First-principles data

CuYTe₂ [R3m, #160]
functional: TPSS
remark: doubtful: the gap is so narrow that the bands may be inverted
hole mass (harmonic mean over directions): 0.329 m_e

CdSn₂As₂ [R-3m, #166]
functional: SevenNet-0 (machine-learned potential)
remark: without LO-TO splitting
highest zone-center phonon: 156 cm-1

BeO [P4₂/mnm, #136], uniaxially strained by -1% along [001]
functional: DFT (PBEsol)
calculated band gap: 7.24 eV
expt.: unstrained BeO (adamantine): band gap 10.5 eV (300 K)

In₆PAs₂Sb₃ [P3m1, #156]
functional: DFT (PBEsol)
shear modulus (Hill average): 22.51 GPa
Young's modulus (Hill average): 58.58 GPa
elastic constant C11: 82.26 GPa
elastic constant C12: 34.76 GPa
elastic constant C13: 28.71 GPa
elastic constant C33: 92.51 GPa

ordered Mg₀.₅Cd₀.₂₅Zn₀.₂₅O [P-4m2, #115], uniaxially strained by +1% along [001]
functional: DFT (PBEsol)
remark: doubtful
static dielectric constant: 8.1

Pb2CdSn2S5 [R-3m]
functional: TASK
electron effective mass: 0.35 m_e

La2InCuSi2 [P-6m2]
functional: DFT (r2SCAN)
formation energy: -0.62 eV/atom

LaInSe2 [R3m], on the lattice of YInSe2
functional: hybrid DFT (HSE06)
mean distance to the nearest neighbour: 3.006 Å
mean distance from the La site to its 6 nearest neighbours: 2.956 Å